{"formula": "Cd2ZnTe2Se", "sg": "Cmc21", "case": "substitutional Na impurity at the Cd site (Na_{Cd})", "xc": "the study of a defect (r2SCAN+rVV10, against HSE06's band edges)", "formation energy of the dopant with the Fermi level at midgap [eV]": 0.48}
{"formula": "W2Sb", "sg": "P4/nmm", "xc": "DFT-r2SCAN", "bulk modulus B_0 [GPa]": 88}
{"formula": "CsOs12Si10As2", "sg": "P4/mmm", "xc": "DFT-r2SCAN", "elastic shear modulus [GPa]": 78, "Young's modulus [GPa]": 194}
{"formula": "Mn2AlB(010)", "sg": "Cmcm", "case": "slab: large", "xc": "RPBE", "remark": "relaxed again to a volume 9% smaller than its try's", "E_ads(H) from RPBE [eV]": -0.62, "E_ads(N) from RPBE [eV]": -1.04, "DFT-RPBE ΔΔE_ads(H − N) [eV]": 0.42}
{"formula": "CrRu11AlGe11(01-12)", "sg": "P3", "xc": "DFT-r2SCAN", "γ_surf [J m-2]": 1.91}
{"formula": "SeS", "sg": "P3221", "xc": "G0W0@r2SCAN (with r2SCAN's spin-orbit coupling added)", "calculated min. direct gap (G0W0, incl. SOC) [eV]": 3.19, "calculated minimum direct gap minus fundamental gap from G0W0 with spin-orbit coupling [eV]": 0.22}
{"formula": "Co2NiPt3(132)", "sg": "Cmmm", "xc": "DFT-r2SCAN", "workfunction [eV]": 5.04}
{"formula": "Sc6Hf4C8Bi", "sg": "R-3m", "xc": "DFT-r2SCAN", "theoretical density [g/cm^3]": 7.54, "E_hull (compound itself excluded from the hull) [meV per atom]": 38, "cohesive energy per atom [eV atom⁻¹]": 6.76, "D(E_F) [per eV per atom]": 0.24}
{"formula": "CaIn2Se4(011)", "sg": "Fddd", "xc": "r2SCAN+rVV10", "remark": "perhaps lowered by a distortion", "γ_surf [J m-2]": 0.49}
{"formula": "TaMo2C3", "sg": "P63/mmc", "xc": "DFT-r2SCAN", "average volume per atom [Å³/atom]": 10.6}
{"formula": "CsErS2", "sg": "R-3m", "xc": "DFT-HSE06", "remark": "4f levels left out", "calculated min. direct gap [eV]": 3.71, "bandgap calculated with spin–orbit coupling (SOC) [eV]": 2.98}
{"formula": "MgAl2SnSb4", "sg": "I-4", "xc": "DFT-r2SCAN", "calculated min. direct gap [eV]": 0.67}
{"formula": "Rb2Sr2GeNb2O10", "sg": "I4/mmm", "xc": "DFT-r2SCAN", "average volume per atom [Å³/atom]": 13.9}
{"formula": "Ba6Al2Te3O18(121)", "sg": "Immm", "xc": "DFT-r2SCAN", "remark": "perhaps lowered by a distortion", "γ_surf [J m-2]": 0.92}
{"formula": "LuAlO3 (LuAP)", "sg": "Pnma", "xc": "DFT-r2SCAN", "r2SCAN high-frequency relative permittivity": 3.83}
{"formula": "Na2B5C2N3", "sg": "C2221", "xc": "DFT-r2SCAN", "elastic shear modulus [GPa]": 76, "Young's modulus [GPa]": 186}